PBE0@PBE gives CuPt-ordered In0.5Al0.5P a computed lowest direct band-gap energy E_dir of 3.040 eV. Measurements on In0.5Al0.5P (alloy, F-43m) find a smallest direct gap of 2.61 eV (film, 6e+17 carriers per cm³, p-type cladding layer in laser structure, photoreflectance).
DFT (PBEsol) predicts that hcp Mg (P63/mmc) has an a-axis length of 3.169 Å and a unit cell dimension c of 5.171 Å. In experiments on it, a = 3.209, c = 5.213 Å (hcp, 293 K).
DFT (PBEsol) predicts that a (110) slab of fcc Ir (thickness t = 4.1 Å) (remark: doubtful) has a density of electronic states g(E) within roughly 0.2 eV on either side of the Fermi level of 1.814 states/eV per atom.
DFT (PBE) predicts that a two-dimensional structure of HfTaSe4 has an E_vac − E_F of 4.81 eV.
DFT (PBE) gives the neutral Ti vacancy (VTi) in TiSiC2 (P63mc) (32-atom host supercell) a mean radial shift ⟨Δr⟩ of the defect's first neighbours (negative if inward) of 0.090 Å and a maximum change in position of a host atom of 0.182 Å.
rev-vdW-DF2 predicts that a neutral Te vacancy in 2H-MoTe2 (P63/mmc) (24-atom cell) has a mean radial shift ⟨Δr⟩ of the defect's first neighbours (negative if inward) of -0.082 Å and a maximum change in position of a host atom of 0.101 Å.
HSE06@PBE gives a (100) slab of ordered Ge0.5Sn0.5O2 (Cmmm) (thickness t = 13.1 Å) a computed lowest direct band-gap energy E_dir of 2.132 eV.
DFT (PBEsol) gives a (110) slab of ordered Ta0.5Nb0.5C (P4/mmm) (thickness t = 4.5 Å) a density of electronic states g(E) within roughly 0.2 eV on either side of the Fermi level of 0.393 states/eV per atom.